Computed values

r²SCAN predicts that Ge_Si in tetragonal LaCu2Si2 in I4/mmm, #139 (1 out of 10) has a substitutional energy of 0.01 eV.
PBEsol gives Ge_As in cubic Ag3AsO4 in P-43n, #218 (1 out of 4) (remark: doubtful: it includes the strain energy of another functional's geometry) a substitutional energy of -0.90 eV.
PET-OMat-S (machine-learned potential) predicts that B_Si (site 1 of 2) in orthorhombic SnSi2Ge3 in Pmn21, #31 (1 out of 8) has a substitutional energy of 0.81 eV.
MACE-MPA-0 (machine-learned potential) predicts that C_N in δ-TiN (1 out of 16) has a substitutional energy of 1.39 eV.
PBEsol gives F_O (4-fold site) in monoclinic InCu7O4 in P2/m, #10 (1 out of 8) a substitutional energy of -0.16 eV.
PBEsol predicts that Mn_Co in orthorhombic CoNi2Si6 in Immm, #71 (1 out of 4) has a substitutional energy of 0.70 eV.
PBEsol predicts that Ag substituting for Mg in NiAs-type MgS in P63/mmc (1 in 18) has a substitutional energy of 3.56 eV.
PBEsol gives Sr substituting for Rb in CsRbNiF6 in F-43m (1 in 4) a substitutional energy of -3.39 eV.
revTPSS gives Ti_Ca in rhombohedral CaNiH3 in R-3m, #166 (1 out of 7) (remark: doubtful: it includes the strain energy of another functional's geometry) a substitutional energy of 2.09 eV.
r²SCAN predicts that N_C in cubic SnSi3C4 in P-43m, #215 (1 out of 16) has a substitutional energy of 0.02 eV.
PBEsol gives Al_Zn in rhombohedral Li2CdZnP2 in R3m, #160 (+2% (0001) biaxial strain ({111} of the parent cubic lattice), 1 out of 4 replaced) (remark: doubtful) a substitutional energy of 0.62 eV.
MACE-MPA-0 (machine-learned potential) gives P_C in cubic Na5C3N6 in Im-3m, #229 (1 out of 6) a substitutional energy of 1.32 eV.
r²SCAN gives Ta_Nb in cubic KSrNbPO6 in F-43m, #216 (1 out of 4) a substitutional energy of -0.04 eV.
SevenNet-l3i5 (machine-learned potential) gives Mg_Y (site 2 of 2) in cubic Y2O3 in Ia-3, #206 (1 out of 16) a substitutional energy of 4.57 eV.
SevenNet-l3i5 (machine-learned potential) predicts that Li substituting for Au in AuSb2 in Pa-3 (1 in 8) has a substitutional energy of -0.25 eV.
PET-OMAD-S (machine-learned potential) predicts that Hf_Nb in orthorhombic TiNbN2 in Pmm2, #25 (1 out of 8) has a substitutional energy of -0.21 eV.
PBEsol gives B_C in cubic Si7C in P-43m, #215 (1 out of 4) (remark: doubtful: it includes the strain energy of another functional's geometry) a substitutional energy of -0.79 eV.
r2SCAN+rVV10 predicts that I_S (next to 3 Ta) in hexagonal TaWS4 in P-6m2, #187 (1 out of 16) (remark: doubtful: it includes the strain energy of another functional's geometry) has a substitutional energy of 0.63 eV.
SevenNet-l3i5 (machine-learned potential) gives Y_Hf in triclinic HfTiSi4 in P-1, #2 (1 out of 6) a substitutional energy of 0.70 eV.
PBE predicts that P substituting for Si (site 9 of 9) in GeSi9 in R3m (1 in 36) (remark: doubtful: it includes the strain energy of another functional's geometry) has a substitutional energy of 0.22 eV.
SevenNet-l3i5+D3(BJ) (machine-learned potential) gives Al_Cd (site 5 of 6) in trigonal Cd3S2Se in P3m1, #156 (1 out of 18) a substitutional energy of -0.88 eV.
r²SCAN predicts that S substituting for N (next to 3 Al and 1 Ga) in Ga2AlN3 in P3m1 (1 in 12) (remark: doubtful: it includes the strain energy of another functional's geometry) has a substitutional energy of 2.75 eV.
PBE+D3(BJ) gives Zn substituting for Al (site 3 of 4) in Al4TeSeS2 in P3m1 (1 in 16) a substitutional energy of 0.88 eV.
PBEsol predicts that Nb_Sc in B2 ScRu (1 out of 16) (remark: doubtful) has a substitutional energy of -0.47 eV.